DFT results

Within PBEsol, Hg2MgO3 (Cmc21) is found to have a polycrystalline shear modulus in the Voigt-Reuss-Hill approximation of 11.99 GPa, an isotropic Young's modulus in the Voigt–Reuss–Hill (VRH) scheme of 34.61 GPa, a polycrystalline Poisson's ratio ν (Hill average) of 0.443, a polycrystalline longitudinal sound velocity of 3.705 km s⁻¹, a transverse wave speed cT in a polycrystalline solid of 1.188 km s⁻¹ and a Debye temperature from elastic constants of 161.8 K. Within PET-OMat-S (machine-learned potential), Li2PdY3 (P4/mmm) is found to have a polycrystalline shear modulus in the Voigt-Reuss-Hill approximation of 16.49 GPa, an isotropic Young's modulus in the Voigt–Reuss–Hill (VRH) scheme of 43.65 GPa, an elastic stiffness constant C11 of 60.85 GPa, an elastic stiffness constant C12 of 38.65 GPa, an elastic stiffness constant C13 of 33.12 GPa and an elastic stiffness constant C33 of 46.42 GPa.